First-principles data

formula & space group & system & method & result & observed \\
\hline
rhombohedral YB$_{3}$O$_{6}$ & R3 & - & HSE06 & theoretical least direct gap 6.91 eV; theoretical band gap with spin-orbit coupling 6.79 eV; density 4.48 g/cm³; energy above competing phases 76 meV/atom & - \\
tetragonal V$_{5}$Si$_{3}$ & I4/mcm & - & r²SCAN & energy of formation -0.62 eV per atom & formation enthalpy = -400 kJ/mol (298 K) \\
hexagonal SrCo$_{2}$Al$_{9}$(11-20) surface & P6/mmm & spin-unpolarized & r²SCAN & work function 4.06 eV & - \\
tetragonal Rb$_{2}$TiTe$_{5}$ & I4/mcm & - & r2SCAN+rVV10 & bulk modulus 20 GPa & - \\
monoclinic Si$_{3}$PON$_{5}$ & Pc & - & fully quasi-harmonic phonons in HSE06 (with r2SCAN's k-mesh correction) & mean linear thermal expansion at 300 K in the full quasi-harmonic approximation by HSE06 0.6 10⁻⁶/K & - \\
trigonal Zn$_{4}$H$_{2}$SCl$_{4}$ & P3m1 & - & HSE06 & net moment 0.00 μB per atom & - \\
Cu3NiPd2O6 & I4122 & temperature: 300 & Boltzmann equation in r2SCAN & mean width of the phonons, as a share of their frequency, at 300 K by the Boltzmann equation in r2SCAN 0.58 %; share of the lattice thermal conductivity that is tunnelling between modes at 300 K by the Boltzmann equation in r2SCAN 2.46 % & - \\
orthorhombic LuNiO$_{3}$ & - & double counting: following, bands: r2scan, kelvin: 600, wavelength: 5000 & r2SCAN+DMFT at 600 K with no U on the anions & paramagnet's gap in DMFT's optics 0.0 eV; reflectance at 5000 nm by DMFT 81 %; absorption coefficient at 5000 nm by DMFT 19.6 per μm; weight of the conductivity under 0.5 eV by DMFT, as a share of the bands' 63 %; solar absorptance of a flat surface by DMFT 70 %; daylight transmittance of a metal's 10 nm film by DMFT 58 % & - \\
tetragonal TiGeAs & P4/nmm & - & GGA-PBEsol & volume 16.2 Å³ per atom & - \\
gamma-NaAsSe$_{2}$ & - & - & DD-RSH-CAM with spin-orbit coupling & theoretical excess of the least direct gap over the band gap by DD-RSH-CAM 0.00 eV & - \\
tetragonal BiGa$_{2}$O$_{4}$ & I4$_{1}$/amd & - & r²SCAN & density 6.17 g/cm³; energy above competing phases 151 meV/atom; cohesive energy 4.42 eV/atom; states at Fermi level 0.03 per eV per atom & - \\
Cu2Te2Se & P-1 & - & r²SCAN & shear modulus 17 GPa; Young's modulus 44 GPa & - \\